Computed values

## Mg-containing Σ = 17 (530)[001] symmetrical tilt boundary in BCC Mo, 1.15 at/nm² of solute
PBEsol results
remark: the same calculation in r2SCAN missed its lab check
segregation energy from its most stable site in bulk Mo (negative if bound) (most stable site): -0.29 eV